Simulation summary

r2SCAN+U run on BaW2O6 in C2/m finished: volume per atom = 15.7 Å^3/atom
r2SCAN run on Sc4Ti2C5 in C2/m finished: volume per atom = 13.2 Å^3/atom
HSE06+D3 run on tungsten oxydichloride in No. 12 finished: volume per atom = 18.4 Å^3/atom
r2SCAN run on ScInMoO6 in No. 30 finished: volume per atom = 11.8 Å^3/atom